Simulation summary

crystal & case & method & remark & result \\
\hline
a free-standing (010) film of 5 cation layers cut from monoclinic (P21/c) ZrO2 & bare & one-shot HSE06 on r2SCAN+rVV10 orbitals and geometries & not checked against measurements; the k-mesh can miss a band edge & IP (average of both sides) 8.77 eV; electron affinity E$_{vac}$ − E$_C$ (avg. of both sides) 4.03 eV \\
free-standing (101)-cut membrane of rutile-structured GeO$_2$ (P42/mnm) comprising 6 cationic layers & 2×1 supercell (46 Å²), on top and bottom faces alike 1 sets each of 3 O replaced by 2 N & one-shot HSE06 on r2SCAN+rVV10 orbitals and geometries & not checked against measurements; the k-mesh can miss a band edge & IP (average of both sides) 8.40 eV; electron affinity E$_{vac}$ − E$_C$ (avg. of both sides) 5.21 eV; calculated band gap E$_g$ (counting any surface states) 3.19 eV \\